Simulation summary

clean Ge(100)-p(2×2) (buckled dimers) + 1.6 HF/nm², recoil ejection of GeF from the surface, kick along the outward normal to the group GeF as a whole, which has 3 Ge-Ge bonds to the surface and whose Ge lies 1.68 Å below the highest atom, 1.28 nm² cell at 0 K, one trajectory after a recoil of 6.676 eV by r²SCAN molecular dynamics -> magnetisation integrated within the GeF group's atomic spheres at t = 14.8 fs 0.00 μB, magnetisation integrated within the GeF group's atomic spheres at t = 29.8 fs 0.00 μB, magnetisation integrated within the GeF group's atomic spheres at t = 47.8 fs 0.00 μB, magnetisation integrated within the GeF group's atomic spheres at t = 67.3 fs 0.02 μB, magnetisation integrated within the GeF group's atomic spheres at t = 89.8 fs 0.01 μB, magnetisation integrated within the GeF group's atomic spheres at t = 115.3 fs 0.01 μB